Computed values

r2SCAN+rVV10 run on a free-standing (111) film of 5 cation layers cut from polar orthorhombic (Pca21) Hf0.5Zr0.5O2, polar axis c, Hf and Zr in alternate planes, with 1 × (O replaced by 2 F) on each face per 45 Å² cell (remark: not checked against measurements; includes the effect of the field from its faces' net charge) finished: excess stress per face along the cell's 7.14 Å edge (positive if tensile) = 1.42 N/m, excess stress per face perpendicular to the cell's 7.14 Å edge (positive if tensile) = 1.94 N/m, magnitude of the shear excess stress per face along the cell's 7.14 Å edge = 0.25 N/m